First-principles data

Within r2SCAN, Nb3MoC3H in P4/mmm, tetragonal is found to have a net spin moment of 0.00 Bohr magnetons per atom.

TiNb2Te in P4/nmm was studied in r²SCAN+rVV10, where its net spin moment equals 0.00 Bohr magnetons per atom.